Simulation summary

According to TM, SbSe2 (space group C2/m) (remark: doubtful: it includes the strain energy of another functional's geometry) has a formation energy from the elements of -0.24 eV atom⁻¹.
According to N12, ordered InAs0.375Sb0.625 (space group No. 8) has a formation energy from the elements of -0.07 eV atom⁻¹.
According to HSE06, the cobalt nickel indium antimonide CoNi2InSb (space group No. 187) (remark: doubtful: it includes the strain energy of another functional's geometry) has a formation energy from the elements of 0.05 eV atom⁻¹.
At the SevenNet-0 (machine-learned potential) level, CaRu2S6 (space group P-31m) shows a formation energy from the elements of -0.66 eV atom⁻¹.
According to PBEsol, YCo2BGe (space group No. 107) has a formation energy from the elements of -0.61 eV atom⁻¹.
According to PET-OMAD-S (machine-learned potential), the sodium indium phosphide Na3InP2 (space group No. 14) has a formation energy from the elements of -0.39 eV atom⁻¹.
At the optB88-vdW level, an atomically thin sheet of Sr2TeBr2 (space group No. 166) (number of layers: 1) shows a formation energy from the elements of -2.15 eV atom⁻¹.
At the HSE06 level, TaNbCo2 (space group P21/m) (remark: doubtful: it includes the strain energy of another functional's geometry) shows a formation energy from the elements of 0.07 eV atom⁻¹.